First-principles data

compound	system	method	remark	result
pristine NiSi(010) in the Pnma setting with b as the smallest lattice parameter	Cl atom (bonded to Si of the surface) of reacted NbCl5 (split into Cl3Nb (on Ni and Si), Cl (on Si) and Cl (on Ni and Si)), surface coverage 0.89 nm⁻²	RPBE ΔSCF on r²SCAN+rVV10 geometries	not checked against measurements; the thin slab distorts; the surface is metastable, as it has a lower form; other products may be lower	core-level Cl 2p3/2 binding-energy shift (relative to Cl bonded to Nb in gaseous NbCl5, a mean over 5 such atoms, after adding the adsorbate-free surface's work function) -2.83 eV
aminated monoclinic HfO2(001), with 3.8 bridging NH2 and 3.8 bridging OH per nm²	Cl atom (bonded to Mo, and to Hf of the surface; accepting an H bond from N) of intact adsorbed MoO2Cl2, coverage 0.95 per nm²	PBEsol ΔSCF on r²SCAN+rVV10 geometries	not checked against measurements; the surface is metastable, as it has a lower form	core-level Cl 2p3/2 binding-energy shift (relative to Cl bonded to Mo in gaseous MoO2Cl2) -3.75 eV
beta-Si3N4 (10-10) (clean surface)	Cl atom (bonded to Si of the surface; one of 2 alike) of reacted AlCl3 (split into AlCl (on N) and 2 × Cl (on Si)), surface coverage 0.76 nm⁻²	HSE06 ΔSCF on r²SCAN+rVV10 geometries	not checked against measurements; other products may be lower	core-level Cl 2p3/2 binding-energy shift (relative to Cl bonded to Al in gaseous AlCl3) -0.96 eV
bare Ru(0001) surface	Cl atom (bonded to Nb) of intact adsorbed NbCl5, surface coverage 0.99 nm⁻²	PBEsol ΔSCF on r²SCAN+rVV10 geometries	not checked against measurements; a charge-transfer final state, so the main line may lie higher	core-level Cl 2p3/2 binding-energy shift (relative to Cl bonded to Nb in gaseous NbCl5, a mean over 5 such atoms, after adding the adsorbate-free surface's work function) -3.11 eV
bare Ta(110)	Cl atom (bonded to 3 Ta of the surface; one of 2 alike) of reacted SiHCl3 (split into ClSi (on Ta), H (on Ta) and 2 × Cl (on Ta)), coverage 0.81 per nm²	PBEsol ΔSCF on r²SCAN+rVV10 geometries	not checked against measurements; other products may be lower	core-level Cl 2p3/2 binding-energy shift (relative to Cl bonded to Si in gaseous SiHCl3, after adding the adsorbate-free surface's work function) -2.02 eV
amorphous Al2O3 surface at a coverage of 7.2 F atoms per nm²	Cl atom (bonded to Ta, and to Al of the surface; Cl-Ta 2.72 Å, Cl-surface Al 2.31 Å) of intact adsorbed TaCl5, surface coverage 0.90 nm⁻²	r²SCAN ΔSCF on r²SCAN+rVV10 geometries	not checked against measurements; one small patch, and a learned potential made the glass; the surface is metastable, as it has a lower form; a bond of the surface opens	core-level Cl 2p3/2 binding-energy shift (relative to Cl bonded to Ta in gaseous TaCl5, a mean over 5 such atoms) -0.62 eV; initial-state part of the Cl 2p3/2 shift (relative to Cl bonded to Ta in gaseous TaCl5, a mean over 5 such atoms) 0.08 eV; final-state (screening) part of the Cl 2p3/2 shift (relative to Cl bonded to Ta in gaseous TaCl5, a mean over 5 such atoms) -0.70 eV
clean AlN(10-10)	Cl atom (bonded to N of the surface) of reacted Cl2 (split into Cl (on Al) and Cl (on N)), surface coverage 1.08 nm⁻²	HSE06 ΔSCF on r²SCAN+rVV10 geometries	not checked against measurements; other products may be lower; less sure, as electrons probably drifted into a level that the hole pulls down	core-level Cl 2p3/2 binding-energy shift (relative to Cl bonded to Cl in gaseous Cl2) -2.28 eV
bare CoSi2(111), ending in a Si-Co-Si trilayer	Cl atom (bonded to Si and Co of the surface; one of 2 alike) of intact adsorbed SnCl4, coverage 0.91 per nm²	PBEsol ΔSCF on r²SCAN+rVV10 geometries	not checked against measurements; partly dissociated, with a bond stretched by over 18%; at best metastable, as a reacted form is lower	core-level Cl 2p3/2 binding-energy shift (relative to Cl bonded to Sn in gaseous SnCl4, after adding the adsorbate-free surface's work function) -2.16 eV
bare, unpassivated (001) surface of the monoclinic polymorph of ZrO2	Cl atom (in ClMoO2; bonded to Mo) of reacted MoO2Cl2 (split into ClMoO2 (on O and Zr) and Cl (on Zr)), surface coverage 0.93 nm⁻²	r²SCAN ΔSCF on r²SCAN+rVV10 geometries	not checked against measurements; the surface is metastable, as it has a lower form; other products may be lower	core-level Cl 2p3/2 binding-energy shift (relative to Cl bonded to Mo in gaseous MoO2Cl2) -1.74 eV; initial-state part of the Cl 2p3/2 shift (relative to Cl bonded to Mo in gaseous MoO2Cl2) -0.27 eV; final-state (screening) part of the Cl 2p3/2 shift (relative to Cl bonded to Mo in gaseous MoO2Cl2) -1.47 eV
hydroxylated anatase TiO2(001) at a terminal OH coverage of 4.7 nm⁻²	Cl atom (bonded to Si, and to Ti of the surface) of intact adsorbed SiH2Cl2, surface coverage 0.78 nm⁻²	HSE06 ΔSCF on r²SCAN+rVV10 geometries	not checked against measurements; the real surface's full reconstruction is left out; partly dissociated, with a bond stretched by over 18%	core-level Cl 2p3/2 binding-energy shift (relative to Cl bonded to Si in gaseous SiH2Cl2) -2.21 eV
SnO2(110) (rutile), hydroxylated, with 4.7 terminal OH/nm² and 4.7 bridging OH/nm²	Cl atom (in Cl3Ti; bonded to Ti; one of 2 alike) of the adsorbed product of the step O-H* + TiCl4 → O-TiCl3* + HCl, surface coverage 0.78 nm⁻²	HSE06 ΔSCF on r²SCAN+rVV10 geometries	not checked against measurements; the product may have lower forms	core-level Cl 2p3/2 binding-energy shift (relative to Cl bonded to Ti in gaseous TiCl4) -2.78 eV
gaseous dichlorodioxotungsten (WO2Cl2)	Cl atom (bonded to W; one of 2 alike), isolated gas-phase molecule	all-electron r²SCAN ΔSCF on r²SCAN+rVV10 geometries	its lab check passed, but lacked some of these elements	core-level Cl 2p3/2 binding-energy shift (relative to Cl bonded to H in gaseous HCl) -0.49 eV
Ir(111)-(2×2) with 0.25 ML of O in fcc sites	Cl atom (in Cl4Ta; bonded to Ta) of reacted TaCl5 (split into Cl4Ta (on Ir and O) and Cl (on Ir)), surface coverage 0.98 nm⁻²	RPBE ΔSCF on r²SCAN+rVV10 geometries	not checked against measurements; other products may be lower	core-level Cl 2p3/2 binding-energy shift (relative to Cl bonded to Ta in gaseous TaCl5, a mean over 5 such atoms, after adding the adsorbate-free surface's work function) -2.37 eV
adsorbate-free In2O3(111) in the bixbyite structure	Cl atom (bonded to 2 In of the surface) of reacted ZrCl4 (split into Cl3Zr (on In and O) and Cl (on In)), surface coverage 0.56 nm⁻²	HSE06 ΔSCF on r²SCAN+rVV10 geometries	not checked against measurements; other products may be lower	core-level Cl 2p3/2 binding-energy shift (relative to Cl bonded to Zr in gaseous ZrCl4) -2.73 eV
H-terminated Si0.5Ge0.5(100)-(2×1) (one H per dimer atom)	Cl atom (in Cl3Ti; bonded to Ti; one of 3 alike) of the adsorbed product of the step Si-H* + TiCl4 → Si-TiCl3* + HCl, surface coverage 0.82 nm⁻²	r²SCAN ΔSCF on r²SCAN+rVV10 geometries	not checked against measurements; one random arrangement of the alloy; the product may have lower forms; less sure, as electrons probably drifted into a level that the hole pulls down	core-level Cl 2p3/2 binding-energy shift (relative to Cl bonded to Ti in gaseous TiCl4) -2.20 eV; final-state (screening) part of the Cl 2p3/2 shift (relative to Cl bonded to Ti in gaseous TiCl4) -1.76 eV
fluorinated wurtzite ZnO(10-10) (F coverage 11.9 nm⁻²)	Cl atom (bonded to 2 Zn of the surface) of reacted BCl3 (split into BCl2 (on O) and Cl (on Zn)), surface coverage 0.75 nm⁻²	r²SCAN ΔSCF on r²SCAN+rVV10 geometries	not checked against measurements; the surface is metastable, as it has a lower form; other products may be lower	core-level Cl 2p3/2 binding-energy shift (relative to Cl bonded to B in gaseous BCl3) -1.13 eV; initial-state part of the Cl 2p3/2 shift (relative to Cl bonded to B in gaseous BCl3) 0.53 eV; final-state (screening) part of the Cl 2p3/2 shift (relative to Cl bonded to B in gaseous BCl3) -1.66 eV